Calculated properties

Calculations on atomic N adsorbed on the clean RuO2(110) surface (0.85/nm² coverage) with RPBE (remark: the slab's magnetism is unchecked; at best metastable, as a reacted form is lower in r2SCAN+rVV10) yield a minimum N-Ru distance between adsorbate N and surface Ru of 1.61 Å. With rev-vdW-DF2, we obtain for CH3NC(CH2)N adsorbed on Al-terminated RuAl(100) a nearest surface Al distance from adsorbate C of 2.16 Å, a nearest surface Al distance from adsorbate N of 1.93 Å, an adsorbate C–C bond length of 1.44 Å and a longest intra-adsorbate C-N bond length of 1.46 Å. With LAK on r2SCAN geometries, we obtain for InGaZnO4 (R3m) containing 3.1×10²¹ cm⁻³ of Y_Zn defects (25% of Zn sites) (periodically doped crystal, Ga and Zn segregated by layer, neutral dopants, cell held at the pristine r2SCAN size and shape, no spin-orbit interaction) (remark: not checked against measurements) a Fermi level position above the conduction band edge of the undoped host in the rigid-band approximation (RBA) at the same electron count of 1.952 eV and a Fermi-level density of states N(EF) for the same number of electrons in rigid host bands of 3.4e+21 per eV per cm³. Calculations on dissociative electron capture by gaseous MoF2(OH) to form the MoF2⁻ anion and neutral OH with B2GP-PLYP-D3(BJ)//ωB97X-D3(BJ) (remark: not checked against measurements; a ground state's spin is unsure) yield a 0 K thermochemical limit for the reaction of 3.09 eV.